compound, system, functional, remark, result
homogeneous gas-phase protolytic reaction between MoOCl4 and CH3SH producing MoO(CH3S)Cl3 and HCl, -, CCSD(T)//ωB97X-D3(BJ), "the same calculation in ωB97M-V missed its lab check on activation energies; its basis overbinds saddles with such heavy atoms, so the barrier is probably too low", "enthalpy of activation at 298 K (singlet pathway, from separated reactants) 8.0 kJ/mol"
interstitial hydrogen in amorphous indium gallium tin oxide (In:Ga:Sn = 1:1:1), mean over sites, DD-PBE0, a learned potential made the glass; not checked against measurements, (+1/-1) transition level below the conduction band minimum (only hydride configurations counted for charge -1) -0.84 eV
AlOF in the amorphous phase, "ligand transfer F* + SiBr4 → Br* + SiFBr3, which hands Br to a top Al atom (originally bonded to 4 F and 2 O), 1.39 nm² cell", rev-vdW-DF2//r2SCAN+rVV10, not checked against measurements; includes a rearrangement after desorption; one site of one small amorphous model; the starting site has a lower form, energy to desorb the gaseous product -0.31 eV
acid dissociation [Ca(H3SiO4)(H2O)6]⁺ ⇌ [Ca(H2SiO4)(H2O)6] + H⁺ in water, "ligand, in any protonation state: silicate", PBE0-D3(BJ)/SMD//B3LYP-D4 with 12 explicit outer waters, the same calculation in ωB97M-V/SMD missed its lab check; the method's mean absolute error on like measurements is 2.2 log units, acid dissociation constant (pKa) at 25 °C 10.1
β-Si3N4(0001) with 6.0 OH and 6.0 NH per nm², "ordered monolayer of the silanetriol C11H24O3Si (O-H* + R-Si(OH)3 → O-Si(OH)2R* + H2O, R = undec-10-enyl), 4 molecules per nm², 2 per cell", rev-vdW-DF2, this kind of calculation missed its lab check; such changes were mostly too negative; the silanes aren't cross-linked, "ΔΦ (vacuum level shift, no band bending) -1.24 eV"
clean GaP(110) slab, "etch step CF4(g) → CF3 (near the surface, with no covalent bond to it) + F (on 1 Ga) (CF4 breaking its C-F bond), 1.25 nm² cell", r2SCAN+rVV10, its electronic state is in doubt, "reaction ZPE change, ΔZPE_rxn (product minus separated reactants) -0.07 eV"
C penetration into C49-TiSi2 through its Si-terminated (021) surface, "axes a < c < b, 1.2 C atoms/nm², from its most stable site on the surface to that up to 2.37 Å deep", r2SCAN+rVV10 + harmonic transition-state theory on rescaled rev-vdW-DF2 geometries and vibrations, not checked against measurements; the real surface would probably be partly covered by its own adatoms, base-10 logarithm of the rate constant in s⁻¹ at 200 °C -5.9; base-10 logarithm of the rate constant in s⁻¹ at 300 °C -2.6; base-10 logarithm of the rate constant in s⁻¹ at 400 °C -0.3
the aqueous cleavage of the Si-O bond of Si(OSiH3)2(OH)-OH (a cluster model of SiO2) by two HF, "3 further explicit waters, etchant at 1 mol/L, its parts already together, associative path", r2SCAN-D4/SMD//B3LYP-D4, this method missed its lab check, Gibbs free energy barrier at 25 °C (largest rise from the reactants or any preceding minimum) 54.9 kJ/mol; decadic logarithm of the Eyring–Polanyi rate per bond in s⁻¹ at 25 °C with the pre-formed etchant complex at 1 mol dm⁻³ 3.2
an intermediate of the gas-phase protolysis PtF5I + HI → PtF4I2 + HF, "triplet, whose only reacting bonds are the old Pt-F and the new H-F", ωB97M-V//ωB97X-D3(BJ), not checked against measurements; strong spin-orbit coupling is left out, relative enthalpy at 298 K (vs. separated reactants) -213.3 kJ/mol
homogeneous gas-phase protolytic reaction between In(CH3O)2Cl and CH3OH producing In(CH3O)3 and HCl, -, r2SCAN-D4//ωB97X-D3(BJ), -, ΔHr(T = 298 K) 91.7 kJ/mol
gaseous HiPr-amd, "name: N,N'-diisopropylacetamidine", binary-encounter-Bethe (BEB) theory on G0W0 levels//ωB97X-D3(BJ), this method missed its lab check, peak electron-impact total ionization cross section (TICS) 28.0 Å²
an N vacancy with added H near the interface of Si3N4 on the polar faces of Al0.25Ga0.75N, "1.4 Å into the Al0.25Ga0.75N from interface 1, the metal face, (0001), of Al0.25Ga0.75N against Si3N4", DFT-r2SCAN, one site in one model; not checked against measurements, "binding energy (bound if positive) versus interstitial H at a depth of 5.8 Å in Al0.25Ga0.75N, Fermi energy at the CBM of Al0.25Ga0.75N 1.34 eV"